Calculated properties

Within HSE06 on r²SCAN geometries, substitutional S on the P site at a perfect screw dislocation in cubic indium phosphide (F-43m) (Burgers vector 1/2⟨110⟩, line along ⟨110⟩, core structure: glide set, reconstructed with a double period, one defect per 16.7 Å of line) (remark: the same calculation in r2SCAN missed its lab check in Si; the core shifts or is rebuilt, so it depends on the defects' spacing) is found to have a dislocation binding energy of the defect with charge +1, positive if attractive of 0.42 eV. H2 on F-precovered Ir(211) (14.6 F/nm²) (1.09 nm² cell) was studied in RPBE//rev-vdW-DF2 (remark: the same calculation in rev-vdW-DF2 missed its lab check on clean surfaces; an adsorbed state may be short-lived; it may split as it lands; the layer has a lower arrangement that the search missed), where its adsorption energy penalty vs. the clean surface (positive = weaker binding) equals -0.01 eV. Within r2SCAN, titanium substituted on a Si site at the CSL interface between C54-type TiSi2(001) and N-terminated wurtzite AlN(000-1) (substituting on the most open Si site, one antisite atom per 0.79 nm², matched at 4:9 surface cells, rotated by 0.1°, AlN strained by 2.5% and 1.9%, with a the shortest axis and c the longest) (remark: not checked against measurements; an idealized interface, with no sites tried inside the AlN) is found to have an E_seg vs. substitutional solute in bulk TiSi2 (E_seg < 0: segregation favored) of -1.00 eV. Within r2SCAN, Ta at an interstitial site in cubic InAl3P4 (P-43m) (an ordered alloy) is found to have a Bader charge of the Ta atom in charge state +4 of 1.45 e, a Bader charge of the Ta atom in charge state +2 of 0.90 e, a Bader charge of the Ta atom in charge state +1 of 0.66 e, a Bader charge of the Ta atom in charge state 0 of 0.39 e and a Bader charge of the Ta atom in charge state -1 of 0.14 e. Within HSE06, Ag on a lattice site in germanium-I (at the measured lattice, charge -2, spin 1/2, about Cs symmetry, nucleus: Ge with 4 Ge at 2.45 to 2.46 Å, 6.09 Å from the atom with the most spin, mean of 2 alike) (remark: probably depends on the cell's size; sensitive to the k-mesh; the isotropic part lacks core polarization) is found to have a ⁷³Ge isotropic HF parameter a of -12.6 MHz and an anisotropic ⁷³Ge hyperfine coupling constant b (A∥ = a + 2b) of -1.88 MHz. Within PW6B95-D3(BJ)//ωB97X-D3(BJ), the gas-phase abstraction Zn(CH3)2 + Cl → Zn(CH2)(CH3) + HCl is found to have an enthalpy of reaction at 298 K of -10.0 kJ mol⁻¹. Within HSE06 on r²SCAN geometries, an O atom (bonded to 1 Ga and 2 Zn at 1.86 to 1.89 Å) in amorphous multicomponent oxide with In, Ga and Zn cations in a mole ratio of 1:3:6 (defect-free, quenched sample 8) (remark: such values missed their lab check; a learned potential made the glass) is found to have an electric quadrupole coupling constant C_Q of the O-17 nucleus of 5.01 MHz. Within HSE06, a vacant Al site close to the coherent, pseudomorphic Al0.5Ga0.5N/GaN(0001) interface (1.6 Å into the Al0.5Ga0.5N from interface 1, the Ga face, (0001), of GaN against Al0.5Ga0.5N, at a site bonded to 4 N) (remark: one site in one model) is found to have a net spin polarization N↑ − N↓ in charge state -2 of 1 μ_B, a shortest N–N internuclear distance across the vacancy with defect charge q = -2 of 3.54 Å and a Hirshfeld spin on the main spin-bearing atom, N, q = -2 of 0.75 μ_B. A native O interstitial complexed with Si substituting for Hf in HZO (Pc) (polar orthorhombic phase, Hf and Zr in alternate (001) planes, charge +1, spin 1/2, about C1 symmetry, nucleus: Zr with 7 O at 2.03 to 2.31 Å, 2.91 Å from the atom with the most spin) was studied in PBEsol on HSE06 geometries (remark: this charge is never the stable one; the isotropic part is numerically unsure by about 3 MHz; the isotropic part lacks core polarization), where its ⁹¹Zr isotropic hyperfine coupling constant equals -0.98 MHz. Within rev-vdW-DF2, dissociation of adsorbed CH3N(CH3)CH2CHNCH3 into CH3N(CH3)CH2CHNCH2* and H* on Al-terminated NiAl(100) (remark: not checked against measurements) is found to have a ΔE_rxn (species adsorbed separately) of 0.00 eV. Within optB88-vdW on rev-vdW-DF2 geometries, an ordered monolayer of the phosphonic acid C18H39O3P (R-PO(OH)2 → RPO3H* + H*, R = octadecyl, H* on a surface anion) on unmodified AlN (10-10) surface (2.59 molecules per nm², 2 per cell) (remark: not checked against measurements; protons moved, so the layer isn't quite the equation's product) is found to have an energy change per molecule on reaction of the gas with the uncoated surface (negative if energy is released) of -8.58 eV. Within PBEsol on r²SCAN+rVV10 geometries, a tetragonal PbTiO3(001) thin film (space group P4mm) with gold (001) top and bottom electrodes shorted together (16 cation planes thick, ending in TiO2 below and PbO above, fcc Au strained to fit the film, abrupt single-domain model, polarized toward the top interface) (remark: not checked against measurements; the electrode is strained by up to 5.7%; a band edge may be pinned at the Fermi level) is found to have an out-of-plane electric field in the film (negative when opposite to the polarization) of -2.3 MV/cm.